First-principles data

Formula	Symmetry	Functional	Remark	Highest magnetic moment on any atom [Bohr magnetons]	μ_0M_s [T]	Magnitude of the spin polarization at the Fermi level [%]	Energy of the lowest non-ferromagnetic order relative to the ferromagnetic state [meV per magnetic atom]
Zr4AgSe2	I4/mmm	r2SCAN	the magnetic order is undecided	0.08	0.03	16	3